Simulation summary

When aqueous-phase rupture of the Hf–N linkage in HfF3-NHHf(OH)3, a molecular model of surface-oxidised hafnium nitride, by HF together with H3O⁺ (microsolvated by 3 additional H2O, c(preassociated etchant) = 1 mol/L, entering ligand first adds to the metal center) is calculated with B3LYP-D4/C-PCM (remark: this method missed its lab check; the metal has fewer neighbors than in many solids, so may react far more easily than its film; the metal may hold too few waters; ωB97M-V's barriers on metals are below measured ones; forms with a further bridge, which can be much lower, were left out), the G(top) − G(bottom) at 25 °C for the two points that set the ωB97M-V barrier is 56.7 kJ mol⁻¹.